Computed values

[PET-OMat-S+D3(BJ) (machine-learned potential)] tetragonal ordered Sn2Si0.5Ge0.5C2 (No. 82): modulus of rigidity (Hill average) = 77.02 GPa, isotropic Young's modulus in the Voigt–Reuss–Hill (VRH) scheme = 188.2 GPa, elastic constant C11 = 198.9 GPa, elastic constant C12 = 60.62 GPa, elastic constant C13 = 76.89 GPa, elastic constant C33 = 187.0 GPa